## reaction Ir(cyclo[CCH2CH2CHCHCH2CH2CH])(Cp)* → Ir(Cp)* + cyclo[CCH2CH2CHCHCH2CH2CH]* on Ir(100)
harmonic transition-state theory on RPBE//rev-vdW-DF2 results
remark: the saddle is mainly another motion than the bond's breaking; further bonds break past the saddle
300 °C reverse rate constant per site at unit coverages, log10(k/s⁻¹): -1.6

## the reaction Si2H6* → 2 SiH3* on Mo(321) precovered with 6.3 Br per nm², 1.11 nm² cell
harmonic transition-state theory on optB88-vdW//rev-vdW-DF2 results
remark: the same calculation in rev-vdW-DF2 missed its lab check on clean surfaces' barriers; the layer rearranges into a higher form than its reference, and a lower one may exist; the barrier may be far too high, as the path may not begin at the reactant's lowest pose; only an estimate, as no saddle converged
300 °C reverse rate constant per site at unit coverages, log10(k/s⁻¹): -9.8